crystal; space group; case; functional; result
TaNbC2; P4/mmm; -; DFT (PBEsol); density of states within about 0.2 eV of the Fermi energy 0.329 states/eV per atom
ZrMnNi2; No. 6; using the ZrTiNi2 cell parameters; AM05; magnetic moment per atom 0.94 μB/atom